First-principles data

## H-abstraction step of adsorbed Mo((CH3)3CN)2(N(CH3)2)2 on Mo(321) at an O areal density of 7.8 nm⁻², yielding Mo(CH3C(CH2)(CH3)N)((CH3)3CN)(N(CH3)2)2* and H*, cell cross-section 1.67 nm^2
harmonic transition-state theory on RPBE//rev-vdW-DF2 results
remark: the layer rearranges into a higher form than its reference, and a lower one may exist; it may split as it lands; may be too fast, as any rise to the separated fragments isn't counted; the reactant is unbound in this method, so this means little
lg(k_fwd/s⁻¹) at 200 °C: 4.9
lg(k_fwd/s⁻¹) at 300 °C: 6.3
lg(k_fwd/s⁻¹) at 400 °C: 7.3